{"formula": "gaseous Mo(CO)4(PMe3)", "case": "name: tetracarbonyl(trimethylphosphine)molybdenum", "xc": "ωB97X-D3(BJ)", "zero-point energy [eV]": 4.062}
{"formula": "180° domain boundary on (21-30) in wurtzite Al0.870Sc0.130N", "case": "array of kinks spaced 2.5 cells apart on an IDB*, wall moves as the kinks move, one random distribution of the atoms over 216 sites", "xc": "LDA on r2SCAN+rVV10 geometries", "remark": "not checked against measurements", "wall energy [mJ/m²]": 248}
{"formula": "CsCl-type IrAl(110) with an ordered adlayer of one O atom per primitive surface cell", "case": "(1×1) surface cell", "xc": "PBEsol with spin–orbit coupling + Boltzmann transport", "remark": "the same calculation in r2SCAN missed its lab check on pure metals; the layer's order was imposed; the layer has no moiré or disorder to scatter from", "diffuseness 1 - p of electron scattering (share of drift momentum lost, 0 if specular)": 0.278, "added resistivity times thickness per surface of a thick film (averaged over current directions) [μΩ cm nm]": 12.08, "added resistivity times thickness per surface of a thick film (current along [001]) [μΩ cm nm]": 1.18, "added resistivity times thickness per surface of a thick film (current along [1-10]) [μΩ cm nm]": 23.40}
{"formula": "single Cr atom on freestanding pristine monolayer PtSe2 in the 1T phase", "xc": "RPBE on r2SCAN+rVV10 geometries", "remark": "not checked against measurements; may not be converged; a trap on the path costs more to leave; assumes that the spin changes freely", "barrier to pass through the sheet from where it lands [eV]": 0.22}
{"formula": "brookite-phase TiO2 with 1 strontium substituted for titanium and 1 oxygen vacancy for every 16 formula units", "case": "stress-free, lowest-energy arrangement identified", "xc": "HSE06 on r2SCAN+rVV10 geometries", "remark": "the same calculation in r2SCAN+rVV10 missed its lab check; the rutile cell is partly reconstructed; the rutile cell can't hold a distortion that may lower it; the brookite cell is partly reconstructed; these methods wrongly put other TiO2 phases below rutile; the brookite cell's phonons weren't tested", "energy relative to the rutile phase [meV per formula unit]": -70.9}
{"formula": "the reaction WH2(cyclo[CCHCHCHCH])(Cp)* → WH2(Cp)* + cyclo[CCHCHCHCH]* on W(110)", "xc": "r2SCAN+rVV10//rev-vdW-DF2", "remark": "this method puts whole depositions too far uphill", "reaction energy (each species adsorbed separately) [eV]": -0.03}
{"formula": "reaction NbCp(CO)2* → Nb(CO)2* + (Cp)* on Si-terminated NbSi2(10-12)", "xc": "r2SCAN+rVV10//rev-vdW-DF2", "remark": "the same calculation in rev-vdW-DF2 missed its lab check; a much lower path may exist; DFT didn't follow the whole path", "activation barrier from the adsorbed reactant [eV]": 2.51}
{"formula": "single Pt atom on Se-deficient freestanding monolayer 1H-WSe2, two neighbouring Se atoms removed from the top surface", "case": "relaxed adsorption geometry, approach from above", "xc": "r2SCAN+rVV10", "Bader charge of Pt [e]": -0.57, "Hirshfeld moment of Pt [μB]": 0.00, "net spin moment [μB]": 0, "shortest Pt-W distance [Å]": 2.57}